Simulation summary

| compound | system | method | remark | core-level C 1s binding-energy shift (relative to C bonded to H, O and C in gaseous benzaldehyde) [eV] | initial-state part of the C 1s shift (relative to C bonded to H, O and C in gaseous benzaldehyde) [eV] | final-state (screening) part of the C 1s shift (relative to C bonded to H, O and C in gaseous benzaldehyde) [eV] |
|---|---|---|---|---|---|---|
| OH-terminated amorphous SiO2 (4.1 OH nm⁻²) | C atom (in C7H6O; bonded to H, O and C, and to O of the surface) of reacted benzaldehyde (inserted into a surface Si-O bond), surface coverage 0.69 nm⁻² | r2SCAN ΔSCF on r2SCAN+rVV10 geometries | not checked against measurements; one small patch, and a learned potential made the glass; the surface is metastable, as it has a lower form; other products may be lower | 1.03 | 1.96 | -0.93 |